Simulation summary

Q: What does r²SCAN+rVV10 give for an unsupported (10$\bar{1}$0) slab of corundum-type α-Al$_{2}$O$_{3}$ (space group R$\bar{3}$c) containing 12 cation layers (indexed on a 4.8 × 4.8 × 13.0 Å cell, bare) (remark: not checked against measurements)?
A: The surface stress along the cell's 4.75 Å edge (positive if tensile) is 2.94 N/m, the surface stress perpendicular to the cell's 4.75 Å edge (positive if tensile) is 4.77 N/m and the magnitude of the shear surface stress along the cell's 4.75 Å edge is 0.00 N/m.